Calculated properties

compound & symmetry & system & method & remark & result \\
\hline
isolated neutral He–Ga atom pair & - & lowest unrestricted SCF solution located & scalar-relativistic Hartree-Fock & unlike r2SCAN's & net number of unpaired electrons at 0.6 Å 3; net number of unpaired electrons at 0.7 Å 3 \\
bare W(110) surface & - & reaction C2H5O* → C2H4 + OH* at a full inhibitor layer of ethanol (bound by EtOH → C2H5O* + ½ H2; 6.7 per nm²), 1.48 nm² periodic slab model & optB88-vdW//r²SCAN+rVV10 & r2SCAN+rVV10 missed its lab check on layers' densities and losses & reaction barrier 0.97 eV; largest local barrier along the path, from an on-path minimum 1.77 eV; reaction energy excluding product desorption 0.55 eV; E_rxn, separated final state 0.83 eV; energy required to desorb the gaseous product 0.28 eV \\
free-standing puckered GeS ML with N at one S site & - & - & rev-vdW-DF2 & a lower bound, as the guest's own compounds aren't counted; not checked against measurements & E_form of the neutral defect, Ge-rich, N reference: N₂ gas 1.53 eV; E_form of the neutral defect, S-rich, N reference: N₂ gas 1.99 eV \\
one W atom on free-standing monolayer 1H-MoS2 with one S vacancy in the upper face, at 6% biaxial tension & - & - & RPBE on r²SCAN+rVV10 geometries & the same calculation in r2SCAN+rVV10 missed its lab check & binding energy at the most stable site, relative to the free atom (positive = bound) 5.72 eV; ΔE_TS for atom permeation, referenced to the gas-phase atom -4.47 eV; energy relative to an adatom on the pristine sheet at its deepest site -0.87 eV; transition-state energy of through-layer migration, adatom on the pristine layer as reference 0.38 eV \\
O-O dimer formed by self-trapped holes (peroxide, defect charge +2) in an amorphous oxide with cation ratio In:Ga:Zn = 3:1:1 & - & on atoms within a few Å of an O site at the top of the valence band, originally bonded to Ga at 1.83 Å, Zn at 2.03 Å, In at 2.10 Å, Fermi level at the conduction band minimum, against the perfect film & DD-PBE0 & a learned potential made the glass; not checked against measurements, and a related check on crystals missed; one site in one model & energy of formation for charge state +2 3.73 eV \\
bare Cu(111) & - & Ge atom (bonded to 2 H, and to 3 Cu of the surface) of intact adsorbed GeH2, coverage 1.14 per nm² & PBEsol ΔSCF on r²SCAN+rVV10 geometries & not checked against measurements; a 3p hole stands in for the 3d one; at best metastable, as a reacted form is lower & Ge 3d5/2 BE shift from Ge with 2 bonded H neighbors in GeH₂ vapor (WF of the adsorbate-free surface added) -3.97 eV \\
adsorbed Ti(HF)NF₃ on N/Ti-terminated TiN(100) & - & - & r²SCAN+rVV10//rev-vdW-DF2 & the same calculation in rev-vdW-DF2 missed its lab check; some starts fell apart, so it may be short-lived & formation energy relative to Ti(s), HF(g), NH₃(g) and H₂(g) -8.30 eV \\
the transition state of the gas-phase oxidative addition Ru(chd)(CO)2 + HCl → RuH(chd)Cl(CO)2 & - & singlet path, step 2 of 2; chd: 1,3-cyclohexadiene & ωB97X-D3(BJ) & - & scissile Cl–H bond distance 1.64 Å; Mayer bond order of the reaction's scissile Cl–H bond 0.38; r(Ru–Cl) for the bond made in the reaction 2.49 Å; MBO of the Ru–Cl bond that forms in the reaction 0.59; r(Ru–H) for the bond made in the reaction 1.65 Å; MBO of the Ru–H bond that forms in the reaction 0.50 \\
TMCS adsorbed on a bare GaAs(110) surface & - & coverage 0.74 × 10¹⁴ cm⁻², molecular state & HSE06-D3//r²SCAN+rVV10 & the same calculation in r2SCAN+rVV10 missed its lab check & adsorbate binding energy E_b (more negative = stronger binding) -0.78 eV \\
wurtzite GaN & P63mc & O on N's site next to interstitial F, charge 0, atom: F with 5 Ga at 1.89 to 2.42 Å, 1 O at 2.22 Å and 4 N at 2.38 to 2.45 Å, part of the defect & PBEsol ΔSCF on r²SCAN geometries & such values missed their lab check, which had only other elements & F 1s core-level binding energy shift relative to substitutional F on the N site in charge state +2 -2.68 eV \\
reaction Rh(C2H4)2(acac)(g) + 7 O2(g) → Rh(s) + 7 CO2(g) + 2 CO(g) + 15/2 H2(g) & - & acac: acetylacetonate & ωB97M-V with measured sublimation enthalpies & this method missed its lab check & change in enthalpy on reaction, ΔH, at 298 K -27.59 eV \\
AlN & P6₃mc & wurtzite, under hydrostatic tensile stress & RPBE & - & hydrostatic tensile stress at a mean linear strain of 0.8% 4.25 GPa; hydrostatic tensile stress at a mean linear strain of 2% 9.83 GPa; hydrostatic tensile stress at a mean linear strain of 4% 17.3 GPa; hydrostatic tensile stress at a mean linear strain of 6% 22.9 GPa; hydrostatic tensile stress at a mean linear strain of 8% 27.0 GPa; hydrostatic tensile stress at a mean linear strain of 10% 29.8 GPa \\